Computed values

F/Al(111) at a coverage of 7.3 atoms/nm², recoil ejection of AlF from the surface, recoil: 9.413 eV to whole AlF, direction: outward normal, Al-F bonds to surface: 3, depth of group's Al below highest atom: 1.58 Å, cell: 0.83 nm², temperature: 0 K, one trajectory
functional: r2SCAN molecular dynamics
force pulling the AlF back (at 129.48 fs): 0.13 eV/Å